First-principles data

r2SCAN predicts that Ga4InAs2Sb3 in #119 (remark: doubtful: it includes the strain energy of another functional's geometry) has an E_form of -0.26 eV atom⁻¹. MACE-MPA-0 (machine-learned potential) predicts that ordered Ta0.5Nb0.5C in #156 has an E_form of -0.49 eV atom⁻¹. r2SCAN predicts that GeSb2Se4 in #160 (remark: doubtful: it includes the strain energy of another functional's geometry) has an E_form of -0.20 eV atom⁻¹. PET-OMat-S (machine-learned potential) predicts that ScCuMn2S4 in P4/mmm has an E_form of -0.55 eV atom⁻¹. SevenNet-l3i5 (machine-learned potential) predicts that Mg2SrN2 in #99 has an E_form of -0.62 eV atom⁻¹. rVV10 predicts that Cu2Th in #191 has an E_form of -0.24 eV atom⁻¹. SevenNet-l3i5 (machine-learned potential) predicts that Mg2Ge3O8 in P63mc has an E_form of -1.98 eV atom⁻¹. PET-OMat-S (machine-learned potential) predicts that LuSBr in #59 (remark: doubtful: it includes the strain energy of another functional's geometry) has an E_form of -2.07 eV atom⁻¹. MS2 gives SiIn in #119 (remark: doubtful: it includes the strain energy of another functional's geometry) an E_form of 0.50 eV atom⁻¹. r2SCAN gives ordered Ga0.5Al0.5P in #31 an E_form of -0.63 eV atom⁻¹. LAK predicts that PtLa2SiO6 in #123 (remark: doubtful: it includes the strain energy of another functional's geometry) has an E_form of -2.58 eV atom⁻¹. PBEsol gives TiCuSn in P63mc an E_form of -0.28 eV atom⁻¹. PBEsol predicts that 10H-ZnS (input structure: variant 1 in space group P63mc) has an E_form of -0.83 eV atom⁻¹. When ZnS (phase not stated) is measured, the formation enthalpy is -205.6 kJ/mol (298 K). RPBE gives a free-standing 2D crystal of GaSbSe3 an E_form of -0.30 eV atom⁻¹. PBEsol gives MoMg2N2I in #187 an E_form of -0.42 eV atom⁻¹. PET-OMat-S+D3(BJ) (machine-learned potential) predicts that GaScY6N8 in #12 has an E_form of -1.68 eV atom⁻¹.